W_In with added H near the a-Al2O3/a-In3GaZn2O8 interface, a-In3GaZn2O8 side of interface 1, d = 2.5 Å; HSE06 (remark: one site in one model; includes a wider rearrangement of the stack; its depth differs with its charge; not checked against measurements); binding energy (positive if bound) relative to interstitial H 5.3 Å into the amorphous In3GaZn2O8 (Fermi level at the VBM of amorphous In3GaZn2O8) 0.10 eV; binding energy (positive if bound) relative to interstitial H 5.3 Å into the amorphous In3GaZn2O8 (Fermi level at mid-gap of amorphous In3GaZn2O8) 0.10 eV; binding energy (positive if bound) relative to interstitial H 5.3 Å into the amorphous In3GaZn2O8 (Fermi level at the CBM of amorphous In3GaZn2O8) 0.10 eV